{"formula": "sphalerite-structure AlN:(Ca,Si) with 12.5 at.% Ca and 12.5 at.% Si relative to all cations", "case": "fully relaxed, single Al36Ca6Si6N48 SQS", "xc": "r2SCAN+rVV10", "mean net Bader charge of Al [e]": 2.49, "mean net Bader charge of Si [e]": 3.12, "mean net Bader charge of Ca [e]": 1.42, "mean net Bader charge of N [e]": -2.43}